Crystal & Symmetry & Case & Method & Mean density of states in a window of roughly ±0.2 eV centred on E$_{F}$ [states/eV per atom] \\
\hline
In$_{2}$Al$_{2}$As$_{3}$N & Amm2, orthorhombic & - & BLYP & 0.139 \\
SrCo2Si2 & I4/mmm & on the lattice of SrCo2Ge2 & PBEsol & 0.613 \\